optB88-vdW//rev-vdW-DF2 gives W adatoms on a W(110) slab (A = 1.14 nm²) (remark: not checked against measurements; a forced packing, past saturation) an E_f per adsorbate at 15.8 nm⁻² (average, referenced to bulk W) of 0.57 eV.
r2SCAN+rVV10//rev-vdW-DF2 predicts that an adlayer of Cp on Mo(111) (1.55 nm² cell) (remark: not checked against measurements; lies above a mixture of thinner and denser layers in rev-vdW-DF2) has a mean reaction energy per adsorbate for forming the adlayer from CH4(g) and H2(g), at 3.2 nm⁻² of 4.78 eV.
r2SCAN+rVV10//rev-vdW-DF2 predicts that NH2/NiAl(110), Al/Ni-terminated surface (A = 0.94 nm²) (remark: not checked against measurements; the surface itself rearranges) has a mean reaction energy per adsorbate for forming the adlayer from NH3(g) and H2(g), at 10.7 nm⁻² of -0.38 eV and a mean reaction energy per adsorbate for forming the adlayer from NH3(g) and H2(g), at 12.8 nm⁻² of -0.23 eV.
rev-vdW-DF2 gives the SiCl adlayer on the Si-terminated RhSi(011) surface (MnP-type structure, axes b < a < c) (A = 1.58 nm²) (remark: not checked against measurements) an adsorbate formation energy, averaged over all adsorbates at 0.6/nm², with respect to SiH4(g), HCl(g) and H2(g) of -1.59 eV, an adsorbate formation energy, averaged over all adsorbates at 2.5/nm², with respect to SiH4(g), HCl(g) and H2(g) of -1.88 eV, an adsorbate formation energy, averaged over all adsorbates at 5.1/nm², with respect to SiH4(g), HCl(g) and H2(g) of -1.85 eV, an adsorbate formation energy, averaged over all adsorbates at 6.3/nm², with respect to SiH4(g), HCl(g) and H2(g) of -1.71 eV, an adsorbate formation energy, averaged over all adsorbates at 7.6/nm², with respect to SiH4(g), HCl(g) and H2(g) of -1.63 eV and an adsorbate formation energy, averaged over all adsorbates at 10.1/nm², with respect to SiH4(g), HCl(g) and H2(g) of -1.29 eV.
rev-vdW-DF2 predicts that an adsorbate layer of C2H5 on Al3Ti(110) with Al termination (A = 1.4 nm²) (remark: not checked against measurements; the surface itself rearranges; at best metastable in rev-vdW-DF2; may be far too high, as forms that rebuild the surface were set aside) has a mean reaction energy per adsorbate for forming the adlayer from CH4(g) and H2(g), at 7.1 nm⁻² of 1.39 eV and a mean reaction energy per adsorbate for forming the adlayer from CH4(g) and H2(g), at 10.0 nm⁻² of 2.09 eV.
optB88-vdW//rev-vdW-DF2 predicts that layer of Si adatoms on the (10-11) surface of Ru (A = 0.93 nm²) has a mean reaction energy per adsorbate for forming the adlayer from SiH4(g) and H2(g), at 1.1 nm⁻² of -1.90 eV, a mean reaction energy per adsorbate for forming the adlayer from SiH4(g) and H2(g), at 4.3 nm⁻² of -1.76 eV, a mean reaction energy per adsorbate for forming the adlayer from SiH4(g) and H2(g), at 7.6 nm⁻² of -1.45 eV, a mean reaction energy per adsorbate for forming the adlayer from SiH4(g) and H2(g), at 9.7 nm⁻² of -1.28 eV, a mean reaction energy per adsorbate for forming the adlayer from SiH4(g) and H2(g), at 11.9 nm⁻² of -1.16 eV and a mean reaction energy per adsorbate for forming the adlayer from SiH4(g) and H2(g), at 15.1 nm⁻² of -1.02 eV.
r2SCAN+rVV10//rev-vdW-DF2 gives an adsorbate layer of SiH3 on NbSi2(10-12) with Si termination (A = 1.53 nm²) (remark: not checked against measurements; the surface itself rearranges; at best metastable in rev-vdW-DF2) a mean reaction energy per adsorbate for forming the adlayer from SiH4(g) and H2(g), at 8.5 nm⁻² of -0.43 eV.
RPBE//rev-vdW-DF2 gives atomic P adlayer on Si-terminated tetragonal MoSi2(112) (A = 1.24 nm²) (remark: not checked against measurements; the surface itself rearranges; at best metastable in rev-vdW-DF2; may be far too high, as forms that rebuild the surface were set aside) a mean reaction energy per adsorbate for forming the adlayer from PH3(g) and H2(g), at 16.9 nm⁻² of 0.21 eV.
optB88-vdW//rev-vdW-DF2 gives a layer of N,N'-dimethylacetamidinate adsorbed on Co(0001) (0.85 nm² cell, Me-amd: N,N'-dimethylacetamidinate) (remark: not checked against measurements; a forced packing, past saturation) an adsorbate formation energy, averaged over all adsorbates at 4.7/nm², with respect to CH4(g), NH3(g) and H2(g) of 4.25 eV.
r2SCAN+rVV10//rev-vdW-DF2 predicts that Hf/N-terminated HfN(100) with an adlayer of Br atoms (A = 1.03 nm²) (remark: not checked against measurements; the program warned about an electronic state) has a mean reaction energy per adsorbate for forming the adlayer from Br2(g), at 1.0 nm⁻² of -3.45 eV, a mean reaction energy per adsorbate for forming the adlayer from Br2(g), at 1.9 nm⁻² of -3.38 eV, a mean reaction energy per adsorbate for forming the adlayer from Br2(g), at 3.9 nm⁻² of -3.27 eV, a mean reaction energy per adsorbate for forming the adlayer from Br2(g), at 4.9 nm⁻² of -3.24 eV, a mean reaction energy per adsorbate for forming the adlayer from Br2(g), at 5.8 nm⁻² of -3.11 eV and a mean reaction energy per adsorbate for forming the adlayer from Br2(g), at 7.8 nm⁻² of -3.00 eV.
optB88-vdW//rev-vdW-DF2 gives an adlayer of IrCp on Ir(211) (A = 1.82 nm²) (remark: not checked against measurements) an average formation energy per adsorbed species at 4.4 per square nanometre, referred to solid iridium and the gases CH4 and H2 of 5.07 eV.
rev-vdW-DF2 predicts that NH2/CoSi(100), Co/Si-terminated surface (A = 1.17 nm²) (remark: not checked against measurements) has a mean reaction energy per adsorbate for forming the adlayer from NH3(g) and H2(g), at 0.9 nm⁻² of -0.94 eV, a mean reaction energy per adsorbate for forming the adlayer from NH3(g) and H2(g), at 3.4 nm⁻² of -0.84 eV, a mean reaction energy per adsorbate for forming the adlayer from NH3(g) and H2(g), at 5.1 nm⁻² of -0.77 eV and a mean reaction energy per adsorbate for forming the adlayer from NH3(g) and H2(g), at 6.8 nm⁻² of -0.56 eV.